Calculated properties

Within r²SCAN, La2PdCu in Amm2, No. 38 is found to have a density of states within about 0.2 eV of the Fermi level of 0.941 states/eV per atom and a mean Fermi velocity of 3.511 10⁵ m/s. Within HSE06, LaNiAl4Ge2 in R-3m is found to have a density of states within about 0.2 eV of the Fermi level of 0.171 states/eV per atom, a shear modulus (Hill average) of 58.18 GPa, a Young's modulus (Hill average) of 143.6 GPa, an elastic constant C11 of 178.1 GPa, an elastic constant C12 of 48.18 GPa and an elastic constant C13 of 45.96 GPa.